r2SCAN with a full core hole run on InGaZnO4 (amorphous), O atom (neighbours Ga at 1.86 Å (which has 5 O), Zn at 1.93 Å (4 O), Zn at 1.98 Å (5 O)), pristine, quenched model 6, 1 eV broadening, energies calibrated against the measured ZnO peak (remark: not checked against measurements; a learned potential made the glass) finished: peak cross-section of the O K-edge absorption (1st of 3 peaks) = 1.18 Mb, peak cross-section of the O K-edge absorption (2nd of 3 peaks) = 0.88 Mb, peak cross-section of the O K-edge absorption (3rd of 3 peaks) = 0.40 Mb